First-principles data

compound	space group	case	theory	remark	energy of formation [eV per atom]
YAgAl	Pnma	-	LDA	doubtful: it includes the strain energy of another functional's geometry	-0.49
orthorhombic GeHfSeTe$_{3}$	Cmc2$_{1}$, No. 36	-	PET-OMat-S+D3(BJ) (machine-learned potential)	-	-0.56
CsLiTeSe	P3m1	-	PBEsol+D3(BJ)	doubtful: it includes the strain energy of another functional's geometry	-0.77
In8Se3	R-3m	-	r2SCAN+rVV10	-	-0.30
orthorhombic Au$_{4}$Cu$_{3}$Pt	Pmmm, No. 47	-	vdW-DF-cx	doubtful: it includes the strain energy of another functional's geometry	-0.01
monoclinic NiPdSi$_{4}$Ti$_{2}$	Pm, No. 6	-	r2SCAN	-	-0.51
monoclinic Al$_{2}$NbTa$_{2}$W$_{3}$	Pm, No. 6	-	optPBE-vdW	-	-0.11
monoclinic AgCu$_{2}$FrS$_{2}$	C2/m, No. 12	ordered C2/m structure with 33% unlike-atom pairs	PBEsol	-	-0.45
chalcopyrite LiInTe2	I-42d	-	optB86b-vdW	doubtful: it includes the strain energy of another functional's geometry	-0.59
Sc6FeAg2	Amm2	-	LDA	doubtful: it includes the strain energy of another functional's geometry	-0.17
cubic Ag$_{3}$HfNaTe$_{4}$	P-43m, No. 215	-	PET-MAD-S 1.6 (machine-learned potential)	-	-0.57
Ga4N2PAs	P3m1	P3m1 order with 30% unlike pairs	GAM	doubtful: it includes the strain energy of another functional's geometry	0.02